{"compound": "bixbyite In2O3", "space_group": "Ia-3", "system": "vacancy of O, charge +1, spin 1/2, about C1 symmetry, nucleus: In with 5 O at 2.07 to 2.20 Å, 3.56 Å from the atom with the most spin", "method": "PBEsol on HSE06 geometries", "remark": "probably depends on the cell's size; the isotropic part lacks core polarization", "isotropic hyperfine coupling constant a_iso for ¹¹⁵In [MHz]": 394, "axial hyperfine parameter b for indium-115 (with A∥ = a + 2b) [MHz]": 3.72}
{"compound": "GaInO₄Zn", "space_group": "P2/m, monoclinic", "system": "Fᵢ–Fᵢ complex, Ga and Zn ordered in rows, charge -1, spin 1/2, about Cs symmetry, nucleus: In with 6 O at 2.14 to 2.24 Å, 3.12 Å from the atom with the most spin", "method": "r²SCAN on HSE06 geometries", "remark": "this charge is never the stable one; the isotropic part lacks core polarization", "isotropic hyperfine coupling constant a_iso for ¹¹⁵In [MHz]": -12.6, "axial hyperfine parameter b for indium-115 (with A∥ = a + 2b) [MHz]": -0.52}
{"compound": "diamond cubic Si", "space_group": "Fd-3m", "system": "In on Si's site next to interstitial Fe, charge +1, spin 2, about Cs symmetry, nucleus: In with 4 Si at 2.50 to 2.65 Å and 1 Fe at 2.77 Å, part of the defect, 2.77 Å from the atom with the most spin", "method": "DD-PBE0 on HSE06 geometries", "remark": "the isotropic part lacks core polarization", "isotropic hyperfine coupling constant a_iso for ¹¹⁵In [MHz]": -8.19, "axial hyperfine parameter b for indium-115 (with A∥ = a + 2b) [MHz]": 16.2}
{"compound": "zinc-blende InP", "space_group": "F-43m", "system": "vacancy of P, charge +2, spin 1/2, about C3v symmetry, nucleus: In with 3 P at 2.51 Å, 4.64 Å from the atom with the most spin", "method": "PBEsol on HSE06 geometries", "remark": "this charge is never the stable one; the isotropic part lacks core polarization", "isotropic hyperfine coupling constant a_iso for ¹¹⁵In [MHz]": 44.1, "axial hyperfine parameter b for indium-115 (with A∥ = a + 2b) [MHz]": 33.1}